Calculated properties

beta-gallium sesquioxide (C2/m, #12), pair made of Ga-site Sn and Ga-site Mg, charge +1, spin 1/2, on the Ga site with 6 O at a mean 2.00 Å and the Ga site with 6 O at a mean 2.00 Å, about C1 symmetry, nucleus: Ga with 6 O at 1.93 to 2.09 Å, 2.09 Å from the atom with the most spin
functional: PBEsol on HSE06 geometries
nuclear quadrupole coupling constant (NQCC) of gallium-69: 13.0 MHz
atomic spin population (Voronoi partitioning): -0.005 electrons

wurtzite GaN (P63mc), B on Ga's site next to Mn on Ga's site, charge +1, spin 3/2, about C1 symmetry, nucleus: Ga with 4 N at 1.93 to 2.01 Å, 3.24 Å from the atom with the most spin
functional: r²SCAN on HSE06 geometries
nuclear quadrupole coupling constant (NQCC) of gallium-69: 16.0 MHz
atomic spin population (Voronoi partitioning): 0.011 electrons